Computed values

* Σ57 (774)[1-10] symmetric tilt grain boundary in bcc Mo: r2SCAN meta-GGA nearest-neighbour Mo–Mo spacing (minimum) 2.39 Å